Simulation summary

With r2SCAN+D3(BJ)-ATM, we obtain for Hf4N3 [C2/m] a density of states within about 0.2 eV of the Fermi level of 0.342 states/eV per atom. With DFT-LDA, we obtain for TiGaBr6 [R-3] a density of states within about 0.2 eV of the Fermi level of 0.309 states/eV per atom, a shear modulus (Hill average) of 23.77 GPa, a Young's modulus (Hill average) of 58.58 GPa, an elastic constant C11 of 62.51 GPa, an elastic constant C12 of 16.86 GPa and an elastic constant C13 of 24.46 GPa. Calculations on LaRuPb [P4/nmm] with AM05 yield a density of states within about 0.2 eV of the Fermi level of 1.010 states/eV per atom. With r2SCAN+rVV10, we obtain for NaLi3PtO4 [P1] (Cm configuration, 38% heteroatomic pairs) a volume of 11.2 Å³/atom. Calculations on C3H5NSe2 [P-1] (with the lattice vectors of C3H5NS2) with DD-RSH-CAM yield a calculated band gap of 4.04 eV. With r2SCAN-L, we obtain for HfZrTa4Mo2C6 [Pm] a density of states within about 0.4 eV of the Fermi level of 0.287 states/eV per atom. With vdW-DF-cx, we obtain for SiF4 [C2/c] a mean electron mass of 0.69 m_e. Calculations on Ti3Cu2In3 [P-62m] (+0.8% biaxial strain parallel to (0001)) with TM yield a net moment of 0.08 μB/atom.